{"formula": "TiSi2", "sg": "Fddd", "case": "Ti self-interstitial, with a the shortest axis and c the longest", "xc": "r2SCAN", "remark": "this method missed its lab check on diffusion in compounds", "activation energy for migration along [100] [eV]": 0.99, "sum of defect formation energy and migration barrier along a, stoichiometric crystal at 300 °C [eV]": 4.79, "migration energy Em (∥ b) [eV]": 1.09, "activation energy for diffusion along b (formation + migration), stoichiometric crystal at 300 °C [eV]": 4.89, "migration energy Em (∥ c) [eV]": 0.99, "Ea of diffusion along [001], formation energy included, stoichiometric material at 300 °C [eV]": 4.79}
{"formula": "amorphous In-Ga-Zn oxide (In:Ga:Zn = 1:3:2)", "case": "Zn atom (bonded to 5 O; to 4 O without the defect; 2.76 Å from the defect) at interstitial H (charge -1; as a hydroxyl; nearest metals Zn at 2.4 Å, Zn at 2.5 Å, Ga at 2.5 Å, Zn at 2.8 Å and In at 3.1 Å)", "xc": "HSE06 on r2SCAN geometries", "remark": "such values missed their lab check; a learned potential made the glass; metals trap two of the electrons, and in HSE06 such forms are almost never as stable as charge +1; includes a lasting rearrangement of the glass; the sign means little, as η is near 1", "QCC C_Q for Zn-67 [MHz]": 20.4}